{"formula": "hcp Ru Σ7 (21-30)[0001] symmetric tilt GB with C at the boundary", "case": "areal solute density 1.64 atoms/nm²", "xc": "RPBE", "remark": "the same calculation in r2SCAN missed its lab check", "ΔE_seg of the lowest-energy segregation site vs. the most stable bulk Ru site (negative = favourable) [eV]": -1.13}